formula & symmetry & theory & remark & formation enthalpy [eV/atom] \\
\hline
CaGaAl$_{2}$ & Pnma & hybrid DFT (HSE06) & doubtful: it includes the strain energy of another functional's geometry & -0.34 \\
CuAgSiSSe$_{2}$ & P2$_{1}$ & DFT (LDA) & doubtful: it includes the strain energy of another functional's geometry & -0.28 \\